Within GGA-PBEsol, Pb substituting for In in ScCdInO4 (R3m) (1 in 4) (remark: doubtful) is found to have a M$_{tot}$ per cell of 0.001 μB and a largest on-site spin moment of 0.000 μB.

Si substituting for P (site 1 of 3) in a sheet of GeP (1 in 18) was studied in HSE06+D3(BJ), where its M$_{tot}$ per cell equals 1 μB and its largest on-site spin moment equals 0.236 μB.

Within r²SCAN, substitutional oxygen on the phosphorus site (site 1 of 3) in GaAl$_5$P$_3$As$_3$ (P3m1) (1/9 substitution) (remark: doubtful) is found to have a M$_{tot}$ per cell of 1.001 μB.

Neutral antisite selenium on the molybdenum sublattice in tungsten molybdenum selenide (WMoSe$_4$) (P$\bar{6}$m2) (24-atom supercell) was studied in rev-vdW-DF2 (remark: doubtful: the moment doesn't fit the electron count, so bands are partly filled on this k-mesh), where its M$_{tot}$ per cell equals 0.625 μB and its largest on-site spin moment equals 0.197 μB.

Co substituting for In (next to 1 Ga and 3 Se) in In2Ga2SSe3 (P3m1) (1 in 8) was studied in GGA-PBE, where its M$_{tot}$ per cell equals 2 μB and its largest on-site spin moment equals 1.866 μB.

Within rSCAN, substitutional boron on the silicon site in orthorhombic MgSiN$_2$ (B doping level: 25%) is found to have a M$_{tot}$ per cell of 1 μB and a largest on-site spin moment of 0.210 μB.

Substitutional phosphorus on the oxygen site (site 2 of 3) in SnSi$_2$O$_6$ (C2) (1/24 substitution) was studied in revPBE, where its M$_{tot}$ per cell equals 1 μB and its largest on-site spin moment equals 0.736 μB.

Nb substituting for Hf in Pb2HfTiO6 (Amm2) (1 in 4) was studied in PBE+U (remark: doubtful), where its M$_{tot}$ per cell equals 1 μB and its largest on-site spin moment equals 0.250 μB.

A neutral missing zinc atom in Zn$_2$SSe (C222) (+0.75% equibiaxial strain in (110) ∥ cubic {100}, supercell size: 32 atoms) was studied in PBE+D3(BJ) (remark: doubtful: the moment doesn't fit the electron count, so bands are partly filled on this k-mesh), where its M$_{tot}$ per cell equals 0.875 μB and its largest on-site spin moment equals 0.233 μB.

Within DFT-LDA, substitutional nitrogen on the oxygen site (next to 3 Cd and 1 Sn) in cadmium tin oxide (CdSnO$_3$) (C2/m) (N doping level: 5.56%) is found to have a M$_{tot}$ per cell of 1 μB and a largest on-site spin moment of 0.686 μB.

Within optB86b-vdW, a neutral missing gallium atom (site 1 of 2) in gallium bismuth selenide (Ga$_2$BiSe$_4$) (P4/nnc) (28-atom supercell) (remark: doubtful: the moment doesn't fit the electron count, so bands are partly filled on this k-mesh) is found to have a M$_{tot}$ per cell of 0.705 μB and a largest on-site spin moment of 0.053 μB.

Substitutional antimony on the germanium site (site 2 of 3) in Ge$_3$Si$_3$N$_8$ (Cc) (1/6 substitution) was studied in GGA-PBE, where its M$_{tot}$ per cell equals 0.999 μB and its largest on-site spin moment equals 0.183 μB.

Within MS2, neutral antisite zinc on the germanium sublattice in LiNbO3-type ZnGeO$_3$ (40-atom supercell) is found to have a M$_{tot}$ per cell of 2 μB and a largest on-site spin moment of 0.141 μB.

Substitutional zinc on the boron site in calcite-type AlBO$_3$ (1/8 substitution) was studied in GGA-PBEsol, where its M$_{tot}$ per cell equals 1 μB and its largest on-site spin moment equals 0.171 μB.

A neutral missing carbon atom (site 2 of 2) in 4H-GeC ((0001)-oriented, in-plane biaxial strain of -2%, supercell size 32 atoms) was studied in DFT-LDA (remark: doubtful), where its M$_{tot}$ per cell equals 0.429 μB and its largest on-site spin moment equals 0.099 μB.

Substitutional germanium on the indium site (next to 1 Ga and 3 S) in In$_3$GaSe$_2$S$_2$ (P3m1) (Ge doping level: 16.7%) was studied in HSE03 (remark: doubtful), where its M$_{tot}$ per cell equals 0.250 μB and its largest on-site spin moment equals 0.077 μB.